Calculated properties

LDA predicts that a Br1 K3 O1(100) slab (P4/mbm, no. 127) (film thickness 18.2 Å) has an electron affinity of 1.3 eV.